First-principles data

KTi2F6 (Fm-3m) by r2SCAN, for the best-conducting or the mean polarisation → energy of the lowest plasmon for the best-conducting or the mean polarisation 1.63 eV
Zr5Te4 (I4/m) by r2SCAN, for the best-conducting or the mean polarisation (remark: above a zero of ε1 at 1.25 eV that is too damped to count) → energy of the lowest plasmon for the best-conducting or the mean polarisation 17.90 eV